Calculated properties

RPBE ΔSCF on r²SCAN+rVV10 geometries run on (2×2)-O_hcp/Ru(0001) at θ_O = 0.25, surface Ru atom (bonded to H and 9 Ru; 1.2 Å below the adsorbate-free surface's top heavy atom; one of 2 alike) beside intact adsorbed 3-hexyne, 0.99 nm⁻² coverage (remark: its lab check passed, but had no case like this) finished: Ru 3d5/2 core-level binding energy relative to E_F (calibrated against one experimental peak) = 279.56 eV, Ru 3d5/2 BE shift from the substrate signal = -0.44 eV
r²SCAN ΔSCF on r²SCAN+rVV10 geometries run on pristine RuAl (110) facet, surface Ru atom (bonded to 6 Al and 4 Ru, and to Si of the adsorbate; 0.1 Å below the adsorbate-free surface's top heavy atom) beside intact adsorbed SiF4, 1.00 nm⁻² coverage (remark: its lab check passed, but had no case like this; partly dissociated, with a bond stretched by over 18%; its calibration, in a metal, may not carry over; at best metastable, as a reacted form is lower) finished: Ru 3d5/2 core-level binding energy relative to E_F (calibrated against one experimental peak) = 278.76 eV